Calculated properties

compound & space group & method & electrons per atom (filled shells, Sb 5p) & band centre from the Fermi level (filled shells, Sb 5p) [eV] \\
\hline
Ti6CSb2 & I4/mmm & r2SCAN meta-GGA & 3.8 & -4.25 \\